crystal & symmetry & system & functional & E_vac − E_VBM [eV] \\
\hline
In₃PAsSb & P3m1, trigonal & (112̄0) facet, 4.3 Å slab & DFT-PBEsol & 5.09 \\